Simulation summary

the reaction CH3CH2I* → CH2CH2I* + H* on Mo(110) by harmonic transition-state theory on optB88-vdW//rev-vdW-DF2 (remark: the same calculation in rev-vdW-DF2 missed its lab check on barriers; the path may rise further; only an estimate, as no saddle converged; further bonds break past the saddle) => lg(k<sub>fwd</sub>/s⁻¹) at 200 °C 9.4, lg(k<sub>fwd</sub>/s⁻¹) at 300 °C 9.9, lg(k<sub>fwd</sub>/s⁻¹) at 400 °C 10.2, log10 γ at 300 °C, γ = reaction probability per gas-surface collision 0.0
cleavage of surface-bound SiI into iodine and silicon adatoms on the Si-terminated (111) face of TiSi<sub>2</sub> in the C54 structure by harmonic transition-state theory on rev-vdW-DF2 (remark: this method missed its lab check on barriers; the saddle is mainly another motion than the bond's breaking) => lg(k<sub>fwd</sub>/s⁻¹) at 200 °C 8.3, lg(k<sub>fwd</sub>/s⁻¹) at 300 °C 9.0, lg(k<sub>fwd</sub>/s⁻¹) at 400 °C 9.5
reaction Ru(tmm)(CO)* → Ru(tmm)* + CO* on Al-terminated RuAl(100), tmm: trimethylenemethane by harmonic transition-state theory on RPBE//rev-vdW-DF2 => lg(k<sub>fwd</sub>/s⁻¹) at 200 °C -4.4, lg(k<sub>fwd</sub>/s⁻¹) at 300 °C -1.4, lg(k<sub>fwd</sub>/s⁻¹) at 400 °C 0.7, log10 of the site-normalized backward rate constant in s⁻¹ at unit coverages, 300 °C 7.9
Mo(PF<sub>3</sub>)<sub>6</sub>(ads) → Mo(PF<sub>3</sub>)<sub>5</sub>(ads) + PF<sub>3</sub>(ads) on Mo<sub>3</sub>Si(110) with Si termination by harmonic transition-state theory on RPBE//rev-vdW-DF2 (remark: the reactant is unbound in this method, so this means little) => lg(k<sub>fwd</sub>/s⁻¹) at 200 °C -2.7, lg(k<sub>fwd</sub>/s⁻¹) at 300 °C 0.1, lg(k<sub>fwd</sub>/s⁻¹) at 400 °C 2.1
reaction CuCl* → Cu* + Cl* on Al-terminated θ-CuAl2(001) precovered with 3.4 CH3CH(CH2)CH3 per nm², lateral cell area: 1.46 nm² by harmonic transition-state theory on r2SCAN+rVV10//rev-vdW-DF2 (remark: the same calculation in rev-vdW-DF2 missed its lab check on clean surfaces' barriers; the surface itself rearranges; the layer rearranges into a higher form than its reference, and a lower one may exist; no saddle, as the path falls straight to the products) => lg(k<sub>fwd</sub>/s⁻¹) at 200 °C 10.7, lg(k<sub>fwd</sub>/s⁻¹) at 300 °C 11.0, lg(k<sub>fwd</sub>/s⁻¹) at 400 °C 11.1, log10 of the site-normalized backward rate constant in s⁻¹ at unit coverages, 300 °C 5.6, log10 of the reactive sticking coefficient at 300 °C, neglecting site blocking by the layer 0.0
the reaction Ti(NH2)Br* → TiBr* + NH2* on N/Ti-terminated TiN(100) by harmonic transition-state theory on RPBE//rev-vdW-DF2 => lg(k<sub>fwd</sub>/s⁻¹) at 200 °C -4.4, lg(k<sub>fwd</sub>/s⁻¹) at 300 °C -1.3, lg(k<sub>fwd</sub>/s⁻¹) at 400 °C 0.8, log10 of the site-normalized backward rate constant in s⁻¹ at unit coverages, 300 °C 12.8
CH<sub>2</sub>CCH(ads) → CHCCH(ads) + H(ads) on Si-terminated PtSi(011) (axes b < a < c) by harmonic transition-state theory on rev-vdW-DF2 (remark: this method missed its lab check on barriers) => lg(k<sub>fwd</sub>/s⁻¹) at 200 °C 3.6, lg(k<sub>fwd</sub>/s⁻¹) at 300 °C 5.3, lg(k<sub>fwd</sub>/s⁻¹) at 400 °C 6.5, log10 of the site-normalized backward rate constant in s⁻¹ at unit coverages, 300 °C 0.8
the reaction CH3CH* → CH3* + CH* on Si-terminated tetragonal WSi2(112) by harmonic transition-state theory on r2SCAN+rVV10//rev-vdW-DF2 (remark: the same calculation in rev-vdW-DF2 missed its lab check on barriers; the surface itself rearranges) => lg(k<sub>fwd</sub>/s⁻¹) at 200 °C -6.8, lg(k<sub>fwd</sub>/s⁻¹) at 300 °C -3.3, lg(k<sub>fwd</sub>/s⁻¹) at 400 °C -0.8, log10 of the site-normalized backward rate constant in s⁻¹ at unit coverages, 300 °C -12.2
dissociation of adsorbed CH<sub>3</sub>C(NH)NH<sub>2</sub> into adsorbed CH<sub>3</sub>C(N)NH<sub>2</sub> and H on Co(0001) by harmonic transition-state theory on optB88-vdW//rev-vdW-DF2 (remark: the same calculation in rev-vdW-DF2 missed its lab check on barriers) => lg(k<sub>fwd</sub>/s⁻¹) at 200 °C 6.1, lg(k<sub>fwd</sub>/s⁻¹) at 300 °C 7.4, lg(k<sub>fwd</sub>/s⁻¹) at 400 °C 8.3, log10 of the site-normalized backward rate constant in s⁻¹ at unit coverages, 300 °C -0.6, log10 γ at 300 °C, γ = reaction probability per gas-surface collision 0.0
dissociation of adsorbed CH<sub>3</sub>CH<sub>2</sub>CH<sub>2</sub>CH into adsorbed CH<sub>3</sub>CH<sub>2</sub>CH<sub>2</sub>C and H on Ru(0001) by harmonic transition-state theory on r2SCAN+rVV10//rev-vdW-DF2 (remark: the same calculation in rev-vdW-DF2 missed its lab check on barriers) => lg(k<sub>fwd</sub>/s⁻¹) at 200 °C 13.0, lg(k<sub>fwd</sub>/s⁻¹) at 300 °C 13.1, lg(k<sub>fwd</sub>/s⁻¹) at 400 °C 13.1, log10 of the site-normalized backward rate constant in s⁻¹ at unit coverages, 300 °C 5.3
SiH<sub>3</sub>CH<sub>2</sub>CHCH<sub>2</sub>(ads) → CH<sub>2</sub>CHCH<sub>2</sub>(ads) + SiH<sub>3</sub>(ads) on mixed-terminated (Co/Si) CoSi(100) by harmonic transition-state theory on rev-vdW-DF2 (remark: this method missed its lab check on barriers; it probably has a faster way to split) => lg(k<sub>fwd</sub>/s⁻¹) at 200 °C 1.4, lg(k<sub>fwd</sub>/s⁻¹) at 300 °C 3.5, lg(k<sub>fwd</sub>/s⁻¹) at 400 °C 5.0, log10 of the site-normalized backward rate constant in s⁻¹ at unit coverages, 300 °C 2.0, log10 γ at 300 °C, γ = reaction probability per gas-surface collision 0.0
dissociation step PH(a) → H(a) + P(a) on CsCl-type RuSi(110) terminated by both Ru and Si by harmonic transition-state theory on optB88-vdW//rev-vdW-DF2 (remark: the same calculation in rev-vdW-DF2 missed its lab check on barriers) => lg(k<sub>fwd</sub>/s⁻¹) at 200 °C 13.0, lg(k<sub>fwd</sub>/s⁻¹) at 300 °C 13.1, lg(k<sub>fwd</sub>/s⁻¹) at 400 °C 13.1, log10 of the site-normalized backward rate constant in s⁻¹ at unit coverages, 300 °C 11.4